When a single H₂S molecule on freestanding ML h-BN with one O-substituted nanopore (central N + 3 nearest neighbors removed, 6 edge atoms replaced) (permeation TS) is calculated with r²SCAN+rVV10, the maximum guest harmonic frequency in the rigid-sheet approximation is 2856 cm⁻¹, the 2nd highest guest harmonic frequency in the rigid-sheet approximation is 2847 cm⁻¹, the 3rd highest harmonic vibrational frequency of the guest (sheet fixed) is 1261 cm⁻¹, the harmonic vibrational wavenumber ν̃ of the guest, 4th highest mode, host atoms frozen is 516 cm⁻¹, the harmonic vibrational wavenumber ν̃ of the guest, 5th highest mode, host atoms frozen is 414 cm⁻¹ and the harmonic vibrational wavenumber ν̃ of the guest, 6th highest mode, host atoms frozen is 397 cm⁻¹.
When a lone Cl₂ molecule on substrate-free graphene with a C6 ring vacancy whose 6 perimeter carbon sites are occupied by nitrogen (permeation TS) is calculated with r²SCAN+rVV10 (remark: within the noise), the harmonic vibrational wavenumber ν̃ of the guest, 4th highest mode, host atoms frozen is 72 cm⁻¹ and the harmonic wavenumber of the guest with the sheet held still (5th highest mode, negative if imaginary) is -14 cm-1.
We ran r²SCAN+rVV10 on a pristine freestanding hexagonal SiO₂ bilayer with one NH₃ molecule on it (permeation TS) (remark: within the noise) and found that its harmonic vibrational wavenumber ν̃ of the guest, 11th highest mode, host atoms frozen is 95 cm⁻¹.